Calculated properties

We ran r2SCAN+rVV10 on the reaction Mo(C6H6)2 → C12H11Mo* + H* (by C-H scission) on clean Cu(111) (cell footprint 0.88 nm²) and found that its q_B(reacting Cu, TS) from Bader charge analysis is 0.14 e, its q_B(reacting C, TS) from Bader charge analysis is -0.39 e and its q_B(reacting H, TS) from Bader charge analysis is -0.13 e.